Computed values

Q: What does PBEsol give for a neutral Nb-on-Zr antisite (site 3 of 3) in Zr6NbMoC8 (C2/m) (48-atom cell, from the pure elements)?
A: The formation energy E_f is 0.6 eV.

Task: estimate the DD-PBE0 result for a neutral vacancy on the Br sublattice (next to 2 Mg) in CsRb2MgBr5 (Immm, #71) (36 atoms per supercell).
Answer: calculated max. energy gap near EF 3.920 eV, calculated energy separation between the highest filled and lowest empty states 2.171 eV, net magnetic moment of the simulation cell (spin only) 1 Bohr magnetons and maximum site-projected spin moment 0.035 Bohr magnetons

Task: estimate the PET-MAD-S 1.6 (machine-learned potential) result for HfVGe (P4/nmm, #129).
Answer: formation enthalpy -0.7 eV atom⁻¹

Q: What does r²SCAN give for Ge substituting for C (next to 4 Si) in HfWSi2C4 (P3m1) (1 in 16)?
A: The density of electronic states g(E) within roughly 0.4 eV on either side of the Fermi level is 0.329 states/eV per atom.

Q: What does r²SCAN give for the CaBiS2Cl(100) surface (C2/m, #12) (19.7 Å thick layer)?
A: The specific surface energy is 0.4 J/m^2.

Q: What does r2SCAN+D3(BJ)-ATM give for the AlB2(10-11) surface (P6/mmm, #191) (18.3 Å thick layer) (remark: doubtful)?
A: The workfunction is 4.3 eV.

Q: What does PBEsol give for the Ba2Ag(010) surface (Pnma, #62) (7.1 Å thick layer)?
A: The specific surface energy is 0.5 J/m^2.

Q: What does PBEsol give for a neutral P self-interstitial in BPSe4 (I-4, #82) (30 atoms per supercell)?
A: The calculated energy separation between the highest filled and lowest empty states is 0.000 eV.

Q: What does PBEsol give for the (100) surface of Y2Au2Pb (P42/mnm) (11.9 Å film)?
A: The workfunction is 3.5 eV.

Q: What does r²SCAN give for a slab cut parallel to the (0001) plane of Rh2Ni3 (parent-cubic {111} orientation, thickness of about 10 Å, with replacement of the outermost nickel by cobalt)?
A: The workfunction is 5.0 eV.

Q: What does r2SCAN+rVV10 give for Ir-site Cu in TaIrNiZn (I-4m2, #119) (1/8 substitution)?
A: The density of electronic states g(E) within roughly 0.4 eV on either side of the Fermi level is 0.489 states/eV per atom.

Task: estimate the r²SCAN result for a neutral vacancy on the N sublattice (site 1 of 3) in Hf3Zr3CN3 (Cm, #8) (30 atoms per supercell).
Answer: density of electronic states g(E) within roughly 0.4 eV on either side of the Fermi level 0.497 states/eV per atom

Task: estimate the PBEsol result for the (100) surface of ZrIn2Ga (I4/mmm) (4.1 Å film) (remark: doubtful).
Answer: density of electronic states g(E) within roughly 0.2 eV on either side of the Fermi level 0.916 states/eV per atom

Q: What does r2SCAN+rVV10 give for Se substituting for Al in ZnAl2O4 spinel (Fd-3m) (1 in 16)?
A: The substitution energy E_sub is 10.8 eV.

Task: estimate the HSE06 result for Cu-site Ni (9-fold site) in KCu3Se2 (C2/m, #12) (1/18 substitution) (remark: doubtful: it includes the strain energy of another functional's geometry).
Answer: substitution energy E_sub 0.0 eV

Q: What does LDA give for S-site Cl (site 4 of 7) in SnGa4S7 (Pc, #7) (1/14 substitution) (remark: doubtful: it includes the strain energy of another functional's geometry)?
A: The substitution energy E_sub is 1.2 eV.

Q: What does MACE-MPA-0 (machine-learned potential) give for Bi-site Ti (3-fold site) in pilsenite (Bi4Te3) (1/16 substitution)?
A: The substitution energy E_sub is 1.0 eV.

Task: estimate the r²SCAN result for Ge-site Ga in YAlGeO5 (Pbam, #55) (1/4 substitution).
Answer: a 7.225 angstrom, unit-cell parameter b 8.376 angstrom, c-axis lattice parameter 5.636 angstrom, average distance from the dopant site to its 5 nearest neighbors 1.916 angstrom and relative change in volume per atom 0.692 %

Task: estimate the SevenNet-l3i5 (machine-learned potential) result for the (10-10) surface of ScPtNiGa (P63mc) (14.4 Å film).
Answer: specific surface energy 1.7 J/m^2

Task: estimate the r²SCAN result for the Hf8Al(001) surface (I4/mmm, #139) (6.4 Å thick layer).
Answer: calculated Eg 0.0 eV

Q: What does PBE0-1/3 give for Ta-site Sn in LaTaO4 (Cmc2_1, #36) (1/4 substitution) (remark: doubtful)?
A: The calculated max. energy gap near EF is 3.991 eV.

Q: What does HSE06 give for the In2PSb(110) surface (I-42d, #122) (8.8 Å thick layer)?
A: The CBM depth below vacuum is 3.7 eV.

Q: What does MS-B86bl give for Ca3Pt2Rh2Ge4 (C2/m)?
A: The density of electronic states g(E) within roughly 0.4 eV on either side of the Fermi level is 0.385 states/eV per atom.

Task: estimate the BEEF-vdW result for Co-site Al (next to 5 Co, 8 Fe and 1 Ni) in Fe6Co4PtNi (Amm2, #38) (1/12 substitution).
Answer: density of electronic states g(E) within roughly 0.4 eV on either side of the Fermi level 0.913 states/eV per atom, spin polarization near the Fermi level -58.22 %, net magnetic moment of the simulation cell (spin only) 67.5 Bohr magnetons and maximum site-projected spin moment 2.691 Bohr magnetons

Q: What does r2SCAN+D3(BJ)-ATM give for I substituting for Te (6-fold site) in Rb2SnTe5 (Fmmm) (1 in 20)?
A: The calculated max. energy gap near EF is 0.359 eV and the calculated energy separation between the highest filled and lowest empty states is 0.000 eV.

Q: What does r²SCAN give for La2Y2Ge2O (I4/mmm)?
A: The a is 4.572 angstrom, the c-axis lattice parameter is 16.36 angstrom, the mass density is 5.991 g/cm3, the average distance from each atom to its closest neighbor is 2.692 angstrom and the minimum distance between any two atoms is 2.286 angstrom.

Task: estimate the r²SCAN result for N substituting for O in La2OS2 (Ibam) (1 in 6).
Answer: a 6.522 angstrom, unit-cell parameter b 11.68 angstrom, c-axis lattice parameter 5.960 angstrom, average distance from the dopant site to its 4 nearest neighbors 2.410 angstrom and relative change in volume per atom 0.468 %

Task: estimate the LDA result for HfZr4Se7Te3 (P3m1, #156).
Answer: density of electronic states g(E) within roughly 0.4 eV on either side of the Fermi level 0.249 states/eV per atom

Task: estimate the Hartree-Fock result for Ge-site In (site 1 of 3) in CaGe2O5 (P-1, #2) (1/8 substitution).
Answer: net magnetic moment of the simulation cell (spin only) 1 Bohr magnetons and maximum site-projected spin moment 0.514 Bohr magnetons

Q: What does PBEsol+DMFT give for TaNbSn4 (I422, #97)?
A: The calculated Eg is 0.0 eV.

Q: What does LDA give for Zn2SiO4 (I-42m, #121)?
A: The CBM effective mass is 0.35 mₑ.

Task: estimate the SevenNet-0 (machine-learned potential) result for the Au3Sn2Sb2(110) surface (C2/m, #12) (4.0 Å thick layer).
Answer: specific surface energy 0.2 J/m^2